Calculated properties

formula; symmetry; theory; remark; mixing energy relative to CuHg₂AlTe₄ and CuHg₂AlSe₄ in the Pmn21 structure [meV atom⁻¹]
Cu2Hg4Al2TeSe7; Pm; LDA; doubtful: it includes the strain energy of another functional's geometry; 8.256